Simulation summary

rev-vdW-DF2 gives SiH3SiH2 adsorbed on the silicon-terminated (112) face of tetragonal WSi2 already covered with 8.0 chlorine atoms per square nanometer (supercell area of 1.24 nm²) (remark: this method missed its lab check on clean surfaces; the surface itself rearranges; the layer rearranges into a higher form than its reference, and a lower one may exist; the layer has a lower arrangement that the search missed; may include a further rebuilding of the surface) a formation energy (against SiH4(g) and H2(g)) of 0.16 eV and a change in adsorption energy from the clean surface (positive if weaker) of 1.12 eV.
r2SCAN + T-matrix predicts that substitutional Br on the O site in alpha-Al2O3 (defect charge of +1) (remark: not checked against measurements; the defect's scattering is probably a little low; a charged defect's resonance can depend on the cell's size) has a lowest resonant phonon-scattering frequency (sharp or broad, from the scattering phase shifts) of 4.1 THz.